Calculated properties

DFT (r2SCAN) run on Ba4SiGeS4Se4 in Pm, monoclinic, +0.75% uniaxial strain along [010] finished: calculated Eg = 2.60 eV